When a sheet of HfTeS is calculated with HSE (remark: doubtful: it includes the strain energy of another functional's geometry), the ΔE_mix vs. isostructural 2D HfS2 and 2D HfTe2 is 23.03 meV/atom.

When a freestanding sheet of ordered HfTe0.25S1.75 is calculated with GGA-PBEsol (remark: doubtful: the cell and its end members may not have kept one structure), the ΔE_mix vs. isostructural 2D HfS2 and 2D HfTe2 is 2.722 meV/atom.